First-principles data

TiCu2Al (Fm-3m), -1.2% biaxial strain in the (111) plane by DFT-PBEsol → calculated band gap 0.00 eV
AsSe2 (R-3m) by HSE06+D3(BJ) → calculated band gap 0.00 eV
MgPb2Zn3Te6 (P3m1), on the lattice of MgHg2Zn3Te6 by PBEsol+D3(BJ) → calculated band gap 0.31 eV
Cu4In2Al2S6TeSe (P1), at 0.5 GPa by r²SCAN0 → calculated band gap 2.80 eV